First-principles data

When K₄H₃Cl in Cmmm, No. 65 is calculated with r2SCAN+rVV10, the effective mass of holes in the b direction is 2.7 m0, the c-axis hole effective mass is 2.9 m0 and the mh* along a is 3.6 m0.
When C₁₇H₁₇ClN₂O₂ in Pc, No. 7 is calculated with r2SCAN+rVV10, the hole eff. mass (2° from c) is 17 m0.
When Sr₃CaTc₂N₆ in P3̄m1, No. 164 is calculated with r2SCAN, the hole effective mass mh* in the (001) plane is 2.1 m0 and the c-axis hole effective mass is 5.9 m0.
When KCu₂InCl₆ in R3̄, No. 148 is calculated with r2SCAN+rVV10, the hole effective mass mh* in the (001) plane is 5.1 m0.
When Cs₃RbRe₂O₈ in C2/m, No. 12 is calculated with r2SCAN, the effective mass of holes in the b direction is 5.9 m0.
When Ba(O₂)₂ in P2₁/c, No. 14 is calculated with r2SCAN, the hole mass 7° off the a-axis is 3.5 m0, the effective mass of holes in the b direction is 12 m0 and the m* of holes at 7° from the normal to (001) is 17 m0.
When Na₂S in P6₃/mmc, No. 194 is calculated with r2SCAN, the hole effective mass mh* in the (001) plane is 1.9 m0 and the c-axis hole effective mass is 0.36 m0.
We ran r2SCAN on IrSbSe in P2₁/c, No. 14 and found that its m*h (15° off [101]) is 0.25 m0, its m*h (15° off [101̄]) is 0.36 m0 and its effective mass of holes in the b direction is 0.74 m0.
We ran r2SCAN+U on Sr₂AlWO₆ in I4/mmm, No. 139 and found that its hole effective mass mh* in the (001) plane is 2.0 m0 and its c-axis hole effective mass is 43 m0.
We ran r2SCAN+rVV10 on Sr₆Br₇Cl₅ in Amm2, No. 38 and found that its effective mass of holes in the b direction is 2.7 m0 and its c-axis hole effective mass is 6.3 m0.
We ran r2SCAN on EuMg₂OsH₈ in P3̄m1, No. 164 and found that its hole effective mass mh* in the (001) plane is 1.7 m0 and its c-axis hole effective mass is 46 m0.
We ran r2SCAN on SrCuCmS₃ in Cmcm, No. 63 and found that its mh* along a is 1.0 m0, its c-axis hole effective mass is 1.7 m0 and its effective mass of holes in the b direction is 2.6 m0.
When CoCrO₄·H₂O in C2/c, No. 15 is calculated with r2SCAN+U, the effective mass of holes in the b direction is 2.8 m0, the hole effective mass at 8° from the normal to the bc plane is 3.8 m0 and the hole eff. mass (8° from c) is 4.7 m0.
When KLi₂SbCl₆ in R3̄, No. 148 is calculated with r2SCAN+rVV10, the hole effective mass mh* in the (001) plane is 4.0 m0 and the c-axis hole effective mass is 26 m0.
We ran r2SCAN+rVV10 on BaS₂F₁₀ in C2/c, No. 15 and found that its m* of holes at 16° from the normal to (001) is 5.8 m0 and its hole mass 16° off the a-axis is 10 m0.
When SiTeI in C2/m, No. 12 is calculated with r2SCAN+rVV10, the m* of holes at 7° from the normal to (001) is 0.30 m0, the hole mass 7° off the a-axis is 0.91 m0 and the effective mass of holes in the b direction is 1.4 m0.